First-principles data

crystal, symmetry, case, theory, remark, result
monoclinic GeSiO4, C2, "+1.6% (001) biaxial strain, out-of-plane dimension fixed", GGA-PBE, -, electron effective mass 0.60 m_e
orthorhombic NiCoRuSi6, Imm2, at 8 GPa, GGA-PBEsol, -, DOS within ~0.2 eV of EF 0.316 states/eV per atom
tetragonal AlAg2Li, P4/mmm, "P4/mmm ordering, 67% unlike pairs", r²SCAN, doubtful, DOS within ~0.4 eV of EF 0.226 states/eV per atom; ΔE vs. Fm-3m order 14.71 meV per atom
B5N2P3, Imm2, +1% biaxial strain in the (010) plane, r²SCAN, -, computed smallest direct gap 0.983 eV
trigonal Zn3Hg3STe5, P3m1, -, MACE-MPA-0+D3(BJ) (machine-learned potential), -, bulk elastic modulus 46 GPa
rhombohedral Pb5SSe2Te2, R3m, +1.2% (0001) biaxial strain, GGA-PBEsol, -, electron effective mass 0.12 m_e
TaWS2Se2, -, sheet, GGA-PBEsol, -, DOS within ~0.2 eV of EF 0.561 states/eV per atom
orthorhombic Sn2GeSiTe8, Pmmm, -, r²SCAN, -, lattice parameter a 4.239 Å; lattice parameter b 9.603 Å; cell length c 9.639 Å; D_calc 5.751 g cm⁻³; mean nearest-neighbour distance 2.813 Å
monoclinic Fe4SrRbAs4, C2/m, constrained to the KSrFe4As4 lattice, GGA-PBEsol, -, DOS within ~0.2 eV of EF 0.788 states/eV per atom; spin polarisation in the vicinity of the Fermi level -22.13 %; highest spin moment of any atom 0.198 μB
hexagonal ReNbS4, P-6m2, at 6 GPa, r2SCAN+rVV10, -, lattice parameter a 3.224 Å; cell length c 11.34 Å; D_calc 6.627 g cm⁻³; mean nearest-neighbour distance 2.410 Å; mean bond length between the Nb site and its 6 nearest neighbours 2.440 Å
cubic NiCu2Ag, F-43m, -, SevenNet-0 (machine-learned potential), without LO-TO splitting, maximum zone-center phonon frequency (no LO-TO splitting) 213 1/cm
TaNbMo2S8, Imm2, +1% biaxial strain in the (010) plane, PBE+D3(BJ), doubtful, DOS within ~0.4 eV of EF 0.347 states/eV per atom